Computed values

Calculations on a neutral B interstitial defect (B_i) in Ca3AuAl3Ge2 [P31m] (27-atom supercell) with DFT (PBEsol) yield a density of states within about 0.4 eV of the Fermi level of 0.272 states/eV per atom.

Calculations on substitutional Ni on the Pd site (NiPd) in YPdAs2 [C2/m] (substituted fraction x = 1/8) with r2SCAN+rVV10 (remark: doubtful: the cells may differ in a second way, such as a distortion that only some of them made, so their differences needn't come from the stated change) yield a density of states within about 0.4 eV of the Fermi level of 0.574 states/eV per atom.